| Formula | Space group | Case | Theory | Remark | Result |
|---|---|---|---|---|---|
| LaSc$_2$Rh$_9$ | C2/m, No. 12 | - | vdW-DF3-opt2 | - | DOS within ~0.4 eV of E$_F$ 1.018 states/eV per atom |
| Ti$_4$SiC$_2$As | P-6m2, No. 187 | - | PBEsol | - | min. optical phonon freq. at Γ (imag. as negative) 127.5 cm-1 |
| Han purple (BaCuSi$_2$O$_6$) | I4/mmm, No. 139 | neutral hydrogen interstitial defect, 40 atoms/cell | PBEsol+SOC | - | total spin magnetic moment of the cell 4.997 Bohr magnetons; max. atomic spin moment m$_s$ 0.806 Bohr magnetons; largest absolute orbital contribution to an atom's magnetic moment 0.103 Bohr magnetons |
| Nb$_2$Sn | I4/mmm, No. 139 | (001) surface plane, 9.1 Å thick | MACE-MPA-0 (machine-learned potential) | - | surface energy 2.75 J/m2 |
| NaBa$_3$SbO$_6$ | R-3c, No. 167 | neutral sodium-on-barium antisite, 44 atoms/cell | LDA | doubtful: the moment doesn't fit the electron count, so bands are partly filled on this k-mesh | theoretical largest energy gap near the Fermi level 2.874 eV; theoretical E$_{LUMO}$ − E$_{HOMO}$ 0.000 eV |
| ScPd$_4$Au | Cmmm, No. 65 | (100) surface plane, 8.0 Å thick | MVS | - | DOS within ~0.2 eV of E$_F$ 0.412 states/eV per atom |
| Au$_2$Pb | Fd-3m, No. 227 | bismuth dopant on a lead site, doped with 25% bismuth | r2SCAN | - | a 8.048 Å; average bond length at the dopant site (16 nearest neighbors) 3.373 Å; relative change in volume per atom 0.127 % |
| UCo$_2$Si$_2$ | Fmmm, No. 69 | neutral hydrogen interstitial defect, 30 atoms/cell | PBEsol | - | DOS within ~0.4 eV of E$_F$ 1.495 states/eV per atom; spin polarization near the Fermi level 9.88 %; total spin magnetic moment of the cell 6.449 Bohr magnetons; max. atomic spin moment m$_s$ 1.323 Bohr magnetons |
| WTiSiGe$_3$ | C2, No. 5 | (100) surface plane, 10.5 Å thick | r²SCAN+SOC | - | work function φ 4.53 eV |
| TaNb$_3$VN$_5$ | P3m1, No. 156 | neutral niobium vacancy defect (site 1 of 3), relative to the pure elements, supercell of 40 atoms | PET-OMAD-S (machine-learned potential) | - | formation energy 3.16 eV |
| LaCoNi | P-6m2, No. 187 | neutral cobalt-on-lanthanum antisite, relative to the pure elements, supercell of 24 atoms | MACE-MPA-0 (machine-learned potential) | - | formation energy 3.76 eV |
| V$_2$Si$_2$O$_7$ | C2/m, No. 12 | - | r2SCAN | - | max. atomic spin moment m$_s$ 1.690 Bohr magnetons |
| MoGeO$_2$ | R-3m, No. 166 | (11-20) surface plane, 4.2 Å thick | r²SCAN+rVV10 | doubtful | DOS within ~0.2 eV of E$_F$ 0.372 states/eV per atom |
| Mo3Si4 | I4/mmm | neutral Mo vacancy (14-fold site), 35-atom cell | r²SCAN+SOC | - | DOS within ~0.4 eV of E$_F$ 0.271 states/eV per atom |
| MgTi$_2$C | R-3m, No. 166 | nitrogen dopant on a carbon site, 1/7 substitution | r2SCAN | - | DOS within ~0.4 eV of E$_F$ 0.560 states/eV per atom |
| LuCo$_2$Ge$_2$ | I4/mmm, No. 139 | (100) surface plane, 5.8 Å thick | PBEsol | - | DOS within ~0.2 eV of E$_F$ 0.846 states/eV per atom |